First-principles data

SiO2 [P41212], cleavage on the (001) plane, α-cristobalite structure, cut between atomic planes 0.79 Å apart, with O outermost on both sides; r²SCAN+rVV10 on r²SCAN geometries (remark: not checked against measurements); unrelaxed work of separation (both surfaces combined) 6.25 J/m^2; ideal cleavage strength (rigid separation, estimated at the opening where the r2SCAN stress peaks) 49.6 GPa